clean (111) surface of germanium in its 2×2 adatom reconstruction, reaction GeH3SiH3(g) → GeH2SiH3* + H* (dissociative adsorption; GeH2SiH3 goes to the Ge rest atom and H to the Ge adatom) at an adatom and the nearest rest atom (bare Ge and bare Ge), 1.66 nm² cell by r²SCAN+rVV10 -> R(Ge-Ge) in the transition-state geometry, new bond 2.78 Å, R(H-Ge) in the transition-state geometry, new bond 1.93 Å, TS bond length of the Ge–H bond that is cleaved 1.78 Å, lower bound on ν‡ (imaginary mode, absolute value) 144 cm⁻¹